Computed values

Q: What does LDA give for Al4C2Ge [R3m, #160]?
A: The ΔHf is 0.1 eV per atom.

Q: What does MACE-MPA-0 (machine-learned potential) give for InBSb2 [P3m1, #156]?
A: The ΔHf is 0.3 eV per atom.

Task: estimate the PBE result for ilmenite-type ZnGeO3 [R-3, #148] (remark: doubtful: it includes the strain energy of another functional's geometry).
Answer: ΔHf -1.5 eV per atom

Q: What does LDA give for CaZnSeTe [R3m, #160] (remark: doubtful: it includes the strain energy of another functional's geometry)?
A: The ΔHf is -1.0 eV per atom.